Within r²SCAN+rVV10, the etch reaction AlF3(s) + 2 PEt3(g) → AlF3(PEt3)2(g) of bulk crystalline AlF3 in R-3c is found to have an overall reaction energy per atom removed of 0.96 eV.
A Zn atom (bonded to 4 O; 2.80 Å from the defect) at an O vacancy (charge +2; the missing O was bonded to 2 In and 1 Zn; nearest metals In at 2.3 Å, In at 2.5 Å, Zn at 2.8 Å, Ga at 2.9 Å and Ga at 3.0 Å) in amorphous InGaZnO_x (In/Ga/Zn molar ratio 2/1/3) was studied in LAK on r²SCAN geometries (remark: such values missed their lab check; a learned potential made the glass; the sign means little, as η is near 1), where its ⁶⁷Zn C_Q equals 36.3 MHz.
S at the Σ11 (113)[1-10] symmetric tilt grain boundary in bcc Mo (1.01 solute atoms per nm²) was studied in DFT (PBEsol) (remark: the same calculation in r2SCAN missed its lab check), where its solute segregation energy from its most stable site in bulk Mo to the most favourable segregation site (negative for exothermic segregation) equals -2.47 eV.
Within r2SCAN meta-GGA, Mg_i in Aurivillius-phase strontium bismuth tantalate in Cmc2_1 is found to have a Mg–O nearest-neighbour bond length for charge +2 of 1.90 Å and a Mg–O nearest-neighbour bond length for charge 0 of 1.90 Å.
Within r2SCAN meta-GGA, an O atom (bonded to 1 In and 2 Ga; 3.57 Å from the defect) at interstitial H (charge +1; as a hydroxyl; nearest metals Ga at 2.5 Å, Ga at 2.6 Å, In at 2.7 Å, Ga at 3.2 Å and Ga at 3.4 Å) in amorphous indium gallium oxide with an atomic In:Ga ratio of 1:5 (remark: such values missed their lab check; a learned potential made the glass; includes a lasting rearrangement of the glass) is found to have a ¹⁷O QCC (C_Q) of 3.53 MHz and an electric-field-gradient (EFG) asymmetry η of 0.47.
the conversion of surface-bound BH3 to surface-bound BH2 and one H adatom on Ru(10-15) with acac preadsorbed at an areal density of 1.8 nm⁻² (1.69 nm² cell, acac: acetylacetonate) was studied in RPBE//rev-vdW-DF2 (remark: the barrier may be too high, as the path starts above the reactants' lowest state; any barrier to entering the layer is left out), where its ETS − E(gas-phase reactant) equals -1.84 eV.
inward C diffusion at stepped Rh(211) (1.4 C atoms per nm², from the lowest-energy adsorption site to the lowest-energy subsurface site at depth ≤ 2.15 Å) was studied in rev-vdW-DF2 + harmonic transition-state theory (remark: this method missed its lab check), where its decimal logarithm of the rate constant k in reciprocal seconds at 200 °C equals -3.6, its decimal logarithm of the rate constant k in reciprocal seconds at 300 °C equals -0.7 and its decimal logarithm of the rate constant k in reciprocal seconds at 400 °C equals 1.3.
Within LAK on r²SCAN geometries, a Ga atom (bonded to 4 O; 2.33 Å from the defect) at interstitial H (charge +1; as a hydroxyl; nearest metals Ga at 2.3 Å, Zn at 2.5 Å, Ga at 2.7 Å, In at 2.7 Å and Ga at 3.0 Å) in amorphous InGaZnO_x (In/Ga/Zn molar ratio 3/2/1) (remark: such values missed their lab check; a learned potential made the glass) is found to have a quadrupole interaction constant C_Q of the ⁷¹Ga nucleus of -16.3 MHz.